First-principles data

| compound | symmetry | system | theory | average nearest-neighbor distance [angstrom] | shortest bond length from Sb to its first coordination sphere [angstrom] | maximum first-shell bond length around antimony [angstrom] |
|---|---|---|---|---|---|---|
| InSbF6 | C2/m | +2.25% shear strain between [100] and [010] | r²SCAN | 2.098 | 2.190 | 2.202 |